DFT results

ZrNbAl (I4/mmm); DFT (PBEsol); density of states within about 0.4 eV of the Fermi level 0.824 states/eV per atom; highest zone-centre vibration of the computed cell 337.8 cm⁻¹
niobium disilicide (NbSi2) (Cmcm), under biaxial strain of +1.2% in the (001) plane; MACE-MPA-0 (machine-learned potential); lowest optical phonon at the zone centre (negative if imaginary) 67.12 cm⁻¹
zirconium germanate (ZrGeO4) (C2/m), using the TiGeO4 cell parameters; r2SCAN+D3(BJ)-ATM; computed smallest direct gap 4.625 eV
Ta2VC3 (P-3m1); HSE06 hybrid DFT (remark: without LO-TO splitting); highest zone-center phonon 690 cm⁻¹
lead tetrachloride (PbCl4) (I-42m); vdW-DF-cx (remark: without LO-TO splitting); highest zone-center phonon 328 cm⁻¹
InGa5N3As3 (P3m1); r2SCAN meta-GGA; density 5.801 g/cm³; mean distance to the nearest neighbour 2.157 Å; lattice constant a 3.626 Å; lattice constant c 18.36 Å; mean distance from the N site to its 4 nearest neighbours 2.118 Å
Mg6SO3Se2 (P1), under biaxial strain of +1% in the (100) plane; DFT (PBEsol); volume 17.4 Å³ per atom
VNb (Fd-3m); r2SCAN meta-GGA; density of states within about 0.2 eV of the Fermi level 1.561 states/eV per atom; mean Fermi velocity 4.040 10⁵ m/s
PbGe2Te3 (Cm), +2% biaxial strain in the (001) plane; DD-r2SCANH; computed band gap 0.78 eV
BaSrCoNiO6 (F-43m); PBEsol+SOC; density of states within about 0.2 eV of the Fermi level 0.774 states/eV per atom; largest spin moment on one atom 1.767 μB; largest orbital moment on one atom, in size 0.079 μB
BaSrH3Cl (C2/m); r2SCAN meta-GGA; lowest optical phonon at the zone centre (negative if imaginary) 68.23 cm⁻¹; mean electronic relative permittivity 3.819; long-wavelength refractive index (mean over directions) 1.954
LaTaC2 (R-3m); DFT (PBEsol); volume 14.2 Å³ per atom
V5Pd (P4/mmm); PBEsol+SOC; density of states within about 0.2 eV of the Fermi level 1.080 states/eV per atom
cadmium diarsenide (CdAs2) (I4122), uniaxial strain ε = -1.5% along [110]; DFT-LDA; volume 23.8 Å³ per atom
MgCuTe2 (Amm2); r2SCAN meta-GGA; volume 25.2 Å³ per atom
Ca3PIBr2 (P4/mmm); SevenNet-0 (machine-learned potential); elastic constant C44 13.28 GPa; Poisson's ratio (Hill average) 0.291; longitudinal speed of sound in a polycrystal 4.512 km/s; transverse speed of sound in a polycrystal 2.448 km/s; elastic Debye temperature 258.3 K
Hf3NbCN3 (Pm-3m); SevenNet-l3i5 (machine-learned potential) (remark: without LO-TO splitting); highest zone-center phonon 557 cm⁻¹
Ag5InGe (P4/mmm); SCAN; density of states within about 0.2 eV of the Fermi level 0.342 states/eV per atom
In3AlP2Sb2 (Pmm2); PET-OMat-S+D3(BJ) (machine-learned potential) (remark: without LO-TO splitting); highest zone-center phonon 361 cm⁻¹
Hf2Ta2Al3 (P6/mmm); DFT (PBEsol) (remark: doubtful: two programs disagree under PBEsol); resistivity from phonons at 300 K (along c) 36.17 μΩ cm; electron-phonon coupling constant λ 0.568
KLiMgS2 (I-4m2); PET-OMAD-S (machine-learned potential); lowest optical phonon at the zone centre (negative if imaginary) 63.17 cm⁻¹; mean lattice thermal conductivity at 300 K 2.060 W/(m K); lattice thermal conductivity across the c axis at 300 K 2.674 W/(m K); lattice thermal conductivity along the c axis at 300 K 0.832 W/(m K); mean lattice thermal conductivity at 300 K with a single isotope of each element 2.110 W/(m K)
Hf2RuZn (P4/mmm); AM05; volume 16.8 Å³ per atom
Rh3Al5 (Fmm2); DFT (PBEsol); density of states within about 0.2 eV of the Fermi level 0.421 states/eV per atom
ScSbSe3 (P21/m); PET-OMAD-S (machine-learned potential); formation energy -0.95 eV per atom